Ba3SrS4 (Pm-3m)
functional: LDA
remark: doubtful: it includes the strain energy of another functional's geometry
energy of mixing from BaS and SrS in the Fm-3m structure: 25.09 meV/atom